Computed values

Formula & Symmetry & Case & Method & Remark & Formation energy [eV] \\
\hline
trigonal HfTiGe & P31m & V$_{Ge}^{0}$ (next to 6 Hf and 3 Ti), 27-atom supercell, referenced to the pure elements & SCAN+rVV10 & doubtful: it includes the strain energy of another functional's geometry & 4.53 \\
TiMo3Ga2C2 & P3m1 & neutral Ga-on-Mo antisite (site 3 of 3), 32-atom cell, from the pure elements & DFT (PBEsol) & - & 2.47 \\
TaNbC2 & P2/m & neutral Nb vacancy (site 2 of 2), 24-atom cell, from the pure elements & DFT (r2SCAN) & - & 4.30 \\
BaThP2O8 & C2/c & neutral Th-on-Ba antisite, 48-atom cell, from the pure elements & hybrid DFT (HSE06) & - & 5.54 \\
tetragonal MnPt$_7$Ge$_2$Bi$_2$ & I4/mmm & Mn$_{Ge}^{0}$, 24-atom supercell, referenced to the pure elements & DFT (PBEsol) & - & 2.26 \\
tetragonal ordered W$_{1.5}$Mo$_{1.5}$Ni & P4mm & Ni$_{Mo}^{0}$ (next to 6 Mo, 4 Ni and 2 W), 32-atom supercell, referenced to the pure elements & DFT (r2SCAN) & - & -0.18 \\
monoclinic Hf$_3$GeO$_8$ & P2/m & V$_{Hf}^{0}$ (site 1 of 2), 24-atom supercell, referenced to the pure elements & hybrid DFT (HSE06) & - & 17.57 \\
orthorhombic RuCuO$_4$ & Pnc2 & V$_{O}^{0}$ (next to 2 Cu and 1 Ru), 24-atom supercell, referenced to the pure elements & DFT (PBEsol) & - & 1.62 \\
CrMnNi6 & P4/mmm & neutral Ni vacancy (next to 4 Mn and 8 Ni), 32-atom cell, from the pure elements & MACE-MPA-0 (machine-learned potential) & - & 1.68 \\
TiWN2 & P3m1 & neutral N vacancy (next to 3 Ti and 1 W), 32-atom cell, from the pure elements & PET-OMAD-S (machine-learned potential) & - & 2.27 \\
NbW3S6Te2 & Cm & neutral S vacancy (site 2 of 6), 24-atom cell, from the pure elements & r2SCAN+D3(BJ) & - & 3.58 \\
monoclinic ordered Sb$_2$S$_{1.5}$Se$_{1.5}$ & P2$_1$/m & V$_{Sb}^{0}$ (next to 5 S and 1 Se), 40-atom supercell, referenced to the pure elements & r2SCAN+D3(BJ) & - & 2.93 \\